First-principles data

compound; symmetry; system; functional; middle principal value of the elastic dipole tensor [eV]; highest principal value of the elastic dipole tensor [eV]
Ru (ruthenium); P6₃/mmc, hexagonal; Al_Ru, periodic simulation cell of 96 sites; DFT-r2SCAN; 0.2; 3.9
NiAl; Pm-3m; N off-centre on a vacant Ni site, CsCl type structure, 108-site supercell; DFT-r2SCAN; 0.7; 3.4